{"compound": "Ga₁₃C₂(112̄0) surface", "space_group": "No. 166", "system": "7.6 Å thick layer", "method": "PBE+D3(BJ)", "density of states within about 0.2 eV of the Fermi energy [states/eV per atom]": 0.273}